First-principles data

Compound & Space group & Theory & Screening parameter [Å⁻¹] \\
\hline
rhombohedral YOF & R-3m, No. 166 & a fit to the RPA's screening (on r2SCAN's bands) & 1.47 \\
Zn5Te4Se & P3m1, No. 156 & a fit to the RPA's screening (on r2SCAN's bands) & 1.18 \\
BaZrN2 & P4/nmm, No. 129 & a fit to the RPA's screening (on r2SCAN's bands) & 1.34 \\
MgC20N2F28 & P-1, No. 2 & a fit to the RPA's screening (on r2SCAN's bands) & 1.39 \\